SrCo4Al8 (I4/mmm, No. 139)
functional: r2SCAN
reflectance at 450 nm: 52 %
reflectance at 550 nm: 45 %
reflectance at 633 nm: 49 %
reflectance at 650 nm: 50 %

Zr2IrPdCu2Al2 (P-4m2)
functional: r2SCAN
reflectance at 450 nm: 43 %
reflectance at 550 nm: 47 %
reflectance at 633 nm: 40 %
reflectance at 650 nm: 41 %

NdPt4In (F-43m)
functional: r2SCAN
reflectance at 450 nm: 59 %
reflectance at 550 nm: 60 %
reflectance at 633 nm: 56 %
reflectance at 650 nm: 55 %

Y2Ag3In (Fmmm, No. 69)
functional: r2SCAN
reflectance at 450 nm: 42 %
reflectance at 550 nm: 56 %
reflectance at 633 nm: 62 %
reflectance at 650 nm: 62 %

Mg2Zr3NiIr2Al (Amm2, No. 38)
functional: r2SCAN
reflectance at 450 nm: 51 %
reflectance at 550 nm: 57 %
reflectance at 633 nm: 58 %
reflectance at 650 nm: 59 %

La2Ir2In (P4/mbm)
functional: r2SCAN
reflectance at 450 nm: 55 %
reflectance at 550 nm: 57 %
reflectance at 633 nm: 58 %
reflectance at 650 nm: 60 %

costibite CoSbS
functional: r2SCAN
reflectance at 450 nm: 45 %
reflectance at 550 nm: 47 %
reflectance at 633 nm: 50 %
reflectance at 650 nm: 50 %

Mg4AgSn (C2/c, No. 15)
functional: r2SCAN
reflectance at 450 nm: 77 %
reflectance at 550 nm: 75 %
reflectance at 633 nm: 75 %
reflectance at 650 nm: 75 %

MgNiCu2 (I4/mmm, No. 139)
functional: r2SCAN
reflectance at 450 nm: 59 %
reflectance at 550 nm: 63 %
reflectance at 633 nm: 60 %
reflectance at 650 nm: 60 %

NbCo5 (F-43m, No. 216)
functional: r2SCAN
reflectance at 450 nm: 55 %
reflectance at 550 nm: 56 %
reflectance at 633 nm: 58 %
reflectance at 650 nm: 59 %

La2SnSb4 (P-4m2, No. 115)
functional: r2SCAN+rVV10
reflectance at 450 nm: 48 %
reflectance at 550 nm: 43 %
reflectance at 633 nm: 41 %
reflectance at 650 nm: 42 %

La3Au2O (C2/c, No. 15)
functional: r2SCAN
reflectance at 450 nm: 34 %
reflectance at 550 nm: 48 %
reflectance at 633 nm: 56 %
reflectance at 650 nm: 56 %

La3Ag7Si4 (C2/m)
functional: r2SCAN
reflectance at 450 nm: 50 %
reflectance at 550 nm: 52 %
reflectance at 633 nm: 53 %
reflectance at 650 nm: 53 %

Sc3PtCu2 (P-3m1, No. 164)
functional: r2SCAN
reflectance at 450 nm: 25 %
reflectance at 550 nm: 38 %
reflectance at 633 nm: 52 %
reflectance at 650 nm: 55 %

Ti2TaZn (P4/mmm)
functional: r2SCAN
reflectance at 450 nm: 53 %
reflectance at 550 nm: 53 %
reflectance at 633 nm: 51 %
reflectance at 650 nm: 51 %

Ni3CoSe8 (C2/m)
functional: r2SCAN+rVV10
reflectance at 450 nm: 58 %
reflectance at 550 nm: 57 %
reflectance at 633 nm: 58 %
reflectance at 650 nm: 58 %